At the HSE06 on r²SCAN+rVV10 geometries level, tetragonal (P42/nmc) ZrO2 with Y on 6.25% of the cation sites, Ge on 3.12% of the cation sites and compensating vacancies on 1.56% of the O sites (stress-free, one quasi-random Zr29Y2GeO63 cell) (remark: not checked against measurements) shows a calculated energy gap (counting any defect levels) of 5.69 eV.
According to B2GP-PLYP-D3(BJ)//ωB97X-D3(BJ), the gas-phase dissociative electron attachment e⁻ + SiI(NMe2)2 → Si(NMe2)2 + I⁻ (remark: not checked against measurements) has a 0 K thermochemical threshold energy of -1.36 eV.
At the RPBE//rev-vdW-DF2 level, the surface reaction cyclo[CCH₂CH₂CHCHCH₂CH₂CH](ads) → cyclo[CCH₂CH₂CHCHCHCH₂CH](ads) + H(ads) on Rh(211) (remark: not checked against measurements) shows a Δ_rE for separately adsorbed species of -0.15 eV.
At the PBEsol + Landauer transport level, the Σ5 (210)[001] symmetric tilt grain boundary in C11b MoSi2 (remark: the same calculation in r2SCAN missed its lab check on pure metals' clean boundaries; sensitive to the cell, as the crystal has few channels) shows a specific resistance of 6.61 fΩ m², a mean probability of electron backscattering at the interface of 44.4 % and a ballistic Landauer conductance per unit area of 0.06725 ×10¹⁵ S/m².